With HSE06@PBE, we obtain for BaCa2S3 (P-3m1) a calculated energy gap of 3.02 eV.

With DFT (PBE), we obtain for a (1 0 0)-oriented B19 MoPt surface (6.8 Å slab) a calculated energy gap of 0.00 eV.

With HSE06@PBE, we obtain for a (0 1 0)-oriented Sr2PbO4-type cadmium stannate surface (14.9 Å slab) a calculated energy gap of 1.93 eV.

Calculations on a (1 1 1)-oriented surface of awaruite (Ni₃Fe) (8.1 Å slab) with DFT-LDA yield a calculated energy gap of 0.00 eV.

With HSE06@PBE, we obtain for antifluorite lithium selenide a calculated energy gap of 3.79 eV.

Calculations on Ni₂HfTiO₆ (R3, rhombohedral) with r2SCAN0 yield a calculated energy gap of 5.60 eV.

With DFT (PBE), we obtain for a (11-20)-oriented Al₂AsBi surface (P3m1, trigonal) (4.2 Å slab) a calculated energy gap of 1.59 eV.

With DFT (PBEsol), we obtain for a thin (10-10)-oriented layer of zirconium monogermanide (ZrGe) (roughly 10 Å in thickness, outermost Ge sites occupied by Si) a calculated energy gap of 0.00 eV.

With HSE06@PBE, we obtain for the (100) surface of MgHgZnTe3 (Imm2) (8.9 Å film) a calculated energy gap of 2.08 eV.

With DFT (PBEsol), we obtain for a thin (10-10)-oriented layer of hafnium (Hf) (roughly 11 Å in thickness, outermost Hf sites occupied by Sc) a calculated energy gap of 0.00 eV.

With SCAN, we obtain for Se₂S (C2, monoclinic) a calculated energy gap of 1.17 eV.

When BaTiO3 (P4mm) is measured, the band gap is 3.3 eV (perovskite, approximate). Calculations on tetragonal perovskite barium titanate with PBEsol0 yield a calculated energy gap of 4.00 eV.